Task: estimate the r2SCAN-D4//PBE0-D3(BJ) result for the gas-phase reaction HfMe2 → HfMe + Me (remark: not checked against measurements; spin-orbit coupling is treated only roughly).
Answer: bond dissociation enthalpy (BDE) at 298 K 296.9 kJ mol⁻¹